Computed values

Compound  Symmetry  System  Functional  net spin moment [μB per atom]
monoclinic HfVO4  P2/c, monoclinic  (010) slab, film 10.2 angstroms in thickness  HSE06  0.2